DFT results

crystal  case  theory  remark  result
Σ3 (77-5)/(-1 -1 11)[1-10] ATGB in fcc Ag  -  DFT-r2SCAN  may depend on the cell's size  minimum Ag-Ag separation 2.75 angstrom
Ag at the Σ11 (113)[1-10] STGB of Ir (fcc)  substituting for Ir, 8.16 solute atoms per nm²  DFT-r2SCAN  -  shortest Ag-Ag contact 2.72 angstrom; shortest Ag-Ir contact 2.75 angstrom; Q_Bader of solute Ag 0.19 e; grain boundary expansion relative to the clean boundary, measured along the boundary normal 0.12 angstrom
Ag at the grain boundary of a Σ3 (112)[1-10] symmetric tilt bicrystal of fcc Cu  substituting for Cu, 6.39 solute atoms per nm²  DFT-r2SCAN  the solute changed the boundary's structure  shortest Ag-Ag contact 2.53 angstrom; shortest Ag-Cu contact 2.54 angstrom; Q_Bader of solute Ag -0.06 e; grain boundary expansion relative to the clean boundary, measured along the boundary normal 0.29 angstrom